Computed values

When the complex formed by a vanadium-on-silicon substitution and an arsenic-on-silicon substitution in 4H-SiC (hk configuration on Si sites, total magnetic moment 1 μ_B for q = +1 and 2 μ_B for q = 0) is calculated with DD-r2SCAN + one-dimensional multiphonon theory with HSE06 coupling (remark: other routes probably dominate; such values missed their lab check badly, and real capture can be far faster), the direct multiphonon capture cross-section at 300 K (electron capture at charge +1) is 6.2e-22 cm².

We ran B2GP-PLYP-D3(BJ)//ωB97X-D3(BJ) on the gas-phase dissociative ionization e⁻ + Ru(acac)2(cod) → Ru(acac)(cod)⁺ + acac + 2 e⁻ (acac: acetylacetonato, cod: 1,5-cyclooctadiene) (remark: not checked against measurements) and found that its thermochemical threshold energy at 0 K is 9.64 eV.

When amorphous SiO₂ (densified) containing one interstitial Ni atom (charge state +1, EF at midgap, averaged over the lowest-energy site of each cell) is calculated with PBEsol on r2SCAN geometries (remark: not checked against measurements; the glass is a bond-switching model), the solution energy (against bulk Ni) is 2.90 eV and the solution energy (against a free Ni atom) is -2.56 eV.

When the removal of one surface atom as ZrF4(g) on ZrN(100), bare before modification, with each of 7.2 N per nm² replaced by 3 F (A = 0.84 nm² per surface cell) is calculated with rev-vdW-DF2//r2SCAN+rVV10 (remark: not checked against measurements; a rebuilt layer, which a real surface needn't reach; an upper bound), the removal energy (at the easiest site found, with any ligands taken from the surface) is 2.07 eV.

We ran HSE06 hybrid DFT on the complex formed by a niobium-on-hafnium substitution and an aluminum-on-hafnium substitution in monoclinic HfO₂ (P2₁/c, #14) (charge +1, spin 1/2, about C1 symmetry, nucleus: O with 1 Al at 1.84 Å and 2 Hf at 2.04 to 2.14 Å, 2.65 Å from the atom with the most spin) (remark: a lower, rearranged state exists) and found that its principal ¹⁷O hyperfine value (smallest in size) is -0.98 MHz, its principal ¹⁷O hyperfine value (middle in size) is -1.04 MHz, its principal ¹⁷O hyperfine value (largest in size) is -22.7 MHz and its core-polarization part of the isotropic ¹⁷O hyperfine coupling is 5.84 MHz.

When the reaction RuCl4* → RuCl3* + Cl* on Ru(0001) precovered with 9.8 O per nm² (1.02 nm² cell) is calculated with harmonic transition-state theory on RPBE//rev-vdW-DF2 (remark: may be too fast, as any rise to the separated fragments isn't counted), the log10 of the forward rate constant in s⁻¹ (200 °C) is 10.1, the log10 of the forward rate constant in s⁻¹ (300 °C) is 10.6, the log10 of the forward rate constant in s⁻¹ (400 °C) is 11.1 and the log10 of the reaction probability per collision from the gas (300 °C, if the layer doesn't block it) is -7.2.

When Rh on Al's site in α-Al2O3 (R-3c) (charge +2, spin 1, about C1 symmetry, nucleus: Rh with 6 O at 1.84 to 1.98 Å, part of the defect and with the most spin) is calculated with HSE06 hybrid DFT (remark: transition-metal guests' couplings missed their lab check; the orbital term is left out, and may be large), the isotropic ¹⁰³Rh hyperfine coupling a is 37.2 MHz and the axial ¹⁰³Rh hyperfine coupling b (A∥ = a + 2b) is -10.8 MHz.

We ran RPBE on N at the Σ5 (210)[001] symmetric tilt grain boundary in fcc Ag (one solute atom per 0.75 nm²) (remark: the same calculation in r2SCAN missed its lab check) and found that its segregation energy from an interstitial site in bulk Ag (negative if bound) (most stable site) is -0.29 eV.

We ran HSE06 hybrid DFT on the complex formed by a gallium-on-silicon substitution and an aluminum-on-silicon substitution in α-quartz SiO₂ (minimum-energy configuration at every charge state) (remark: the pair may not be bound; not checked against measurements) and found that its relaxation volume (charge -2, Fermi level at the valence band top) is 16.2 Å³, its relaxation volume (charge -2, Fermi level at the conduction band bottom) is -17.5 Å³, its slope of the formation energy with tensile biaxial strain in the (001) plane (charge -2, Fermi level at the valence band top) is -75 meV/%, its slope of the formation energy with tensile strain under uniaxial stress along [100] (charge -2, Fermi level at the valence band top, minimum over orientations) is -49 meV/% and its slope of the formation energy with tensile strain under uniaxial stress along [100] (charge -2, Fermi level at the valence band top, maximum over orientations) is -27 meV/%.

We ran r2SCAN+rVV10 on the ruthenium interstitial in stibnite (Sb₂S₃) and found that its distance from the Ru atom to its nearest neighbour, S (charge +6) is 2.18 Å, its distance from the Ru atom to its nearest neighbour, S (charge +3) is 2.44 Å, its distance from the Ru atom to its nearest neighbour, S (charge +2) is 2.44 Å, its distance from the Ru atom to its nearest neighbour, S (charge -2) is 2.32 Å and its distance from the Ru atom to its nearest neighbour, S (charge -4) is 2.26 Å.

We ran r2SCAN meta-GGA on β-Ga₂O₃:As (C2/m) with [As] = 1.6×10²¹ cm⁻³ (4.17% of the Ga sites) (uncharged dopants in a regular array, each next to 6 oxygen atoms, r2SCAN lattice as before doping, mirror-only site symmetry, SOC ignored) (remark: not checked against measurements; another form is close in energy, and other methods may prefer it) and found that its calculated mean energy of the impurity band in the gap (above the valence band edge) is 1.69 eV, its calculated bottom of the impurity band in the gap (above the valence band edge) is 1.39 eV, its calculated top of the impurity band in the gap (above the valence band edge) is 1.79 eV, its filling of the impurity band in the gap is 100 %, its share on As of the impurity band in the gap is 28 % and its share on As's neighbors of the impurity band in the gap is 57 %.

We ran PBEsol ΔSCF on r2SCAN+rVV10 geometries on a C atom (in C3H9Si; bonded to 3 H and Si; C-Si 1.88 Å) of the adsorbed product of the step SiMe3(NMe2) → SiMe3* + NMe2* on clean bixbyite In₂O₃(111) surface (adsorption density 0.56 nm⁻²) (remark: not checked against measurements; the product may have lower forms) and found that its core-level C 1s binding-energy shift (relative to C bonded to 3 H and Si in gaseous SiMe3(NMe2)) is -0.20 eV.

We ran ωB97M-V/SMD//B3LYP-D4 on scission of the Sn-O linkage in Sn(OH)₃-OIn(OH)₂(H₂O), a cluster model for an oxide containing In, Ga, Zn or Sn such as IGZO or ITO, by H₃PO₄ in water (3 additional explicit water molecules, 1 M etchant, pathway in which the metal first binds the incoming group) (remark: this method missed its lab check; the metal has fewer neighbors than in many solids, so may react far more easily than its film; the metal may hold too few waters; ωB97M-V's barriers on metals are below measured ones; forms with a further bridge, which can be much lower, were left out) and found that its Gibbs energy barrier at 25 °C (largest rise from the reactants or any minimum reached first, even off the path) is 62.9 kJ/mol and its log10 of the Eyring rate per bond in s⁻¹ (25 °C, 1 mol/L of etchant) is 1.8.

When the band of the skeletal bend at Ge bonded to three Ge and N (one mode per cell) at the reacting site after the step Hf(NEtMe)4 → Hf(NEtMe)3* + NEtMe* on bare Ge(100), with buckled dimers (p(2×2)) (1.3 nm² cell) is calculated with r2SCAN+rVV10 (remark: not checked against measurements; the product may have lower forms), the infrared intensity (per cell, field normal to the surface) is 0.5 km/mol.

We ran optB88-vdW on rev-vdW-DF2 geometries on an ordered monolayer of the silanetriol C6H3F5O3Si (O-H* + R-Si(OH)3 → O-Si(OH)2R* + H2O, R = pentafluorophenyl) on β-Si₃N₄(0001) surface with 6.0 OH/nm² and 6.0 NH/nm² (coverage 2 molecules nm⁻², 1 per surface cell) (remark: this kind of calculation missed its lab check; such changes were mostly too negative; the silanes aren't cross-linked) and found that its change in work function on coating (the step in the vacuum level, with no band bending) is -1.21 eV.

We ran TASK on r2SCAN geometries on In₂O₃ (space group Ia-3) with 6.25% of the In atoms replaced by Ce (1.9×10²¹ cm⁻³) (uncharged dopants in a regular array, each next to 6 oxygen atoms, r2SCAN lattice as before doping, point symmetry 2 at the dopant, SOC ignored) (remark: not checked against measurements; another form is close in energy, and other methods may prefer it; one dopant per cell can't show mixed charge states; dopant states pin the Fermi level, so the carrier count is an estimate) and found that its number of free electrons per dopant is 0.32.

We ran HSE06 on r2SCAN geometries on an O atom (bonded to 2 Ga and 1 Zn; 3.14 Å from the defect) at an O vacancy holding one H (charge +1; as H on metal; the missing O was bonded to 3 Ga; nearest metals Ga at 1.8 Å, Ga at 1.8 Å, Ga at 2.0 Å, Zn at 2.9 Å and Ga at 3.0 Å) in amorphous Ga-Zn-O with Ga:Zn = 5:1 (remark: such values missed their lab check; a learned potential made the glass) and found that its quadrupole coupling C_Q of ¹⁷O is 5.98 MHz.

When the [112̄]-oriented open step on the nitrogen-terminated (111) face of cubic N1 Ti1 (Fm3̄m, #225) (step of single-layer height, not reconstructed, (7 11 9) vicinal model, terrace width = 13.4 Å, energetically preferred edge termination (PBEsol, midpoint chemical potentials), lowest edge coordination number 3 at N, step excess ΔN_N = −1 per period with respect to bulk and terraces, reported for the N site of coordination number 5 (r_cut = 2.53 Å)) is calculated with DFT (PBEsol), the outward displacement from the bulk site (normal to the vicinal surface) is -0.11 Å and the mean change in its bond lengths from the bulk is -1.8 %.

When a carbon-on-magnesium substitution in rutile MgF₂ (P4₂/mnm, #136) is calculated with DD-RSH-CAM (remark: the host's gap may be too wide), the transition level above valence band (+2/+1) is 8.04 eV, the transition level below conduction band (+2/+1) is 6.18 eV, the transition level above valence band (+1/0) is 8.57 eV, the transition level below conduction band (+1/0) is 5.64 eV, the transition level above valence band (0/-1) is 8.88 eV and the transition level below conduction band (0/-1) is 5.34 eV.

We ran r2SCAN with half a core hole on a hydroxyl's O at interstitial H (charge +1) in amorphous Ga-Zn-O with Ga:Zn = 1:5 (remark: such values missed their lab check; a learned potential made the glass; some sites include a lasting rearrangement of the glass) and found that its shift of the onset of the O K-edge absorption (relative to the same atom without the defect, mean over 28 sites) is 2.01 eV, its shift of the onset of the O K-edge absorption (relative to the same atom without the defect, lowest of 28 sites) is 1.17 eV, its shift of the onset of the O K-edge absorption (relative to the same atom without the defect, highest of 28 sites) is 2.57 eV, its scatter (1σ) of the shift of the onset of the O K-edge absorption (over 28 sites) is 0.30 eV, its shift of the onset of the O K-edge absorption (relative to the same atom without the defect, mean over the 5 sites where it's bonded to 1 Ga and 2 Zn) is 1.91 eV and its shift of the onset of the O K-edge absorption (relative to the same atom without the defect, mean over the 19 sites where it's bonded to 3 Zn) is 2.06 eV.

We ran PBEsol on r2SCAN geometries on a molybdenum-on-scandium substitution in cubic Al1 Sc1 (Pm3̄m, #221) (remark: not checked against measurements) and found that its solution energy (against bulk Mo and bulk Sc) is 1.74 eV.

When one CO2 molecule in amorphous-phase TiSi₂O₆ (at one cell's bottleneck, in a ring of 1 Ti, 7 Si and 8 O atoms, centred 1.98 Å from the nearest atom of the undisturbed glass, closest contact C to O 2.42 Å) is calculated with transition-state theory on r2SCAN+rVV10 (remark: not checked against measurements; a learned potential made the glass; may hold only below about 10^3 Pa; for the intact gas, which may also react with the glass; uncertain by an order of magnitude or more; a real film may be far more permeable), the log10 of the permeability in mol/(m s Pa) (that cell's, dilute gas, 25 °C) is -33.4.

When an M-phase (P21/c) ZrO₂ (001) film with 6 layers of metal ions and vacuum on both sides (2×1 surface cell, unpassivated surfaces, 2 Gd_Zr and 1 V_O per 54 Å² supercell, dopants in the central layers of the slab) is calculated with PBEsol on r2SCAN+rVV10 geometries (remark: not checked against measurements; includes the doped film's leaving its phase), the solution energy (taking up bixbyite Gd2O3 and giving off monoclinic ZrO2) is 0.091 eV per Gd and the magnitude of the change on doping in the vacuum-level step is 0.02 eV.

We ran HSE06 hybrid DFT on In on Sb's site in BiSbTe3 (P2/m) (an ordered alloy) and found that its distance from the In atom to its nearest neighbour, Te (charge 0) is 2.94 Å, its displacement of the In atom from the lattice site (charge 0) is 0.04 Å, its distance from the In atom to its nearest neighbour, Te (charge -2) is 3.17 Å and its displacement of the In atom from the lattice site (charge -2) is 0.04 Å.

When In on Ga's site next to Zn on Ga's site in β-Ga2O3 (C2/m) (charge 0, spin 1/2, on the Ga site with 4 O at a mean 1.84 Å and the Ga site with 6 O at a mean 2.00 Å, about Cs symmetry, nucleus: Ga with 4 O at 1.83 to 1.87 Å, 4.44 Å from the atom with the most spin, mean of 2 alike) is calculated with r2SCAN on HSE06 geometries (remark: the isotropic part lacks core polarization; in a test radical the isotropic part was over 25% off the all-electron value), the isotropic ⁶⁹Ga hyperfine coupling a is -6.23 MHz and the axial ⁶⁹Ga hyperfine coupling b (A∥ = a + 2b) is 0.68 MHz.

When a P atom (bonded to 1 P at 2.36 Å and 3 In at 2.46 to 2.57 Å; bonded to the added P; 2.2 Å into the InP from the interface) at P on In's site (charge 0; 0.4 Å into the InP from the interface) in a stack of Al₂O₃/InP(001) stack (In-terminated substrate) is calculated with PBEsol ΔSCF on HSE06 geometries (remark: atoms' shifts narrowly missed their lab check; one small model of the interface; this charge may be bound only by the small cell), the core-level P 2p binding-energy shift (relative to the same atom without the defect) is 0.08 eV, the initial-state part of the P 2p shift (relative to the same atom without the defect) is 0.03 eV and the final-state (screening) part of the P 2p shift (relative to the same atom without the defect) is 0.05 eV.

We ran r2SCAN+rVV10 on the reaction In-O + HBr → In-Br + H-O of one molecule with one In-O bond in amorphous-phase InGaZnO₄ (for cleavage of one typical In–O bond of length 2.08 Å, In center bound to 6 O, departing O bound to 2 Ga and 2 In, angles at O of 104°, 122° and 131° to the bond) (remark: this method missed its lab check on reaction energies; a learned potential made the glass; other bonds change too; the search is unsure in glasses with a metal; the molecule falls apart with no barrier; the attacked bond doesn't fully break) and found that its free energy of reaction (each gas at 1 bar, 25 °C) is 2.10 eV, its free energy of reaction (each gas at 1 bar, 400 °C) is 2.71 eV and its free energy of reaction (each gas at 1 bar, 900 °C) is 3.52 eV.

When an erbium-on-cerium substitution in cubic CeO₂ is calculated with r2SCAN meta-GGA, the unpaired electrons outside 4f shells (charge +2) is 1, the unpaired electrons outside 4f shells (charge +1) is 0.0 and the unpaired electrons outside 4f shells (charge -1) is 0.0.

When a free-standing slab model of the anatase (I41/amd) TiO₂ (110) surface containing 12 cation layers (HF coverage of 1 per 25 Å² on each side) is calculated with r2SCAN+rVV10 (remark: not checked against measurements), the effective coordination number in cation layer 1 (counted from the surface, mean of both faces) is 4.6, the effective coordination number in cation layer 2 (counted from the surface, mean of both faces) is 5.75, the effective coordination number in cation layer 3 (counted from the surface, mean of both faces) is 5.9, the effective coordination number in cation layer 4 (counted from the surface, mean of both faces) is 5.9, the effective coordination number in cation layer 5 (counted from the surface, mean of both faces) is 6.0 and the effective coordination number in cation layer 6 (counted from the surface, mean of both faces) is 6.0.

We ran TASK on a missing gallium atom near the interface of amorphous HfO₂ grown on amorphous InGaZnO₄ (distance from interface 1 into the amorphous InGaZnO₄: 1.0 Å) (remark: one site in one model; a metastable level in HSE06; the glass itself may hold the carrier; includes a wider rearrangement of the stack; an unsure charge correction; the same calculation in HSE06 missed its lab check) and found that its transition level above valence band of amorphous InGaZnO4 (+3/+2) is 0.23 eV.

When the Ir(111)/bcc Ta(110) CSL heterointerface containing Co (energetically preferred site, coverage of one solute per 0.77 nm², surface cells matched 6:5, misorientation 19.5°, Ta in-plane strains 0.8% and -1.3%) is calculated with r2SCAN meta-GGA (remark: an idealized interface, with no sites tried inside the Ta), the shortest Co-Ir distance from the solute is 2.64 Å, the Bader charge of the Co solute is 0.60 e, the Hirshfeld magnetic moment of the Co solute is 1.94 μB and the Voronoi volume of the Co solute is 14.0 Å³.

When the reduction [Sn(HPO₄)(OH)₃(H₂O)₂]⁻ + 2 H⁺ + 2 e⁻ → [Sn(HPO₄)(OH)(H₂O)]⁻ + 3 H₂O in aqueous solution (ligand, in any protonation state: phosphate) is calculated with ωB97M-V/SMD//B3LYP-D4 with 12 explicit outer waters (remark: the method's mean absolute error on like measurements is 0.19 V), the standard reduction potential vs SHE is 0.05 V.